Computed values

compound; symmetry; method; result
Mn1 Zn2; I4/mmm, no. 139; r²SCAN; "μ_0M 1.03 T; spin polarization ratio at the Fermi level -30 %"
Cr1 Na1 O8 S2; P3̄, no. 147; r²SCAN+U; μ_0M 0.24 T
Sr2EuCu2GaO7; Ima2; r²SCAN; μ_0M 0.41 T
Fe9 Ge1; C2/m, no. 12; r²SCAN; "μ_0M 2.26 T; spin polarization ratio at the Fermi level -18 %"
Ag5 Am1 Ra2 S6; C2/m, no. 12; r²SCAN; "μ_0M 0.21 T; spin polarization ratio at the Fermi level 100 %"
Cl6 Mn1 Ti1 Tl1; Cc, no. 9; r²SCAN+U+rVV10; μ_0M 0.28 T